Formula & Space group & System & Functional & Softest optical mode frequency at q = 0 (negative if unstable) [cm^-1] \\
\hline
Mo$_3$AlGa$_2$Sb$_3$ (molybdenum aluminum gallium antimonide) & Fmm2 & (100) plane strained biaxially by -2.4%, remaining dimensions unchanged & PET-OMAD-S (machine-learned potential) & 107.0 \\
Ti4Pt & R-3m & - & PET-MAD-S 1.6 (machine-learned potential) & 116.2 \\
intermetallic ZrNbW$_4$ & F$\bar{4}$3m & - & PET-OMAD-S (machine-learned potential) & 129.9 \\
LiSbTe2 & P4mm & - & BEEF-vdW & -50.88 \\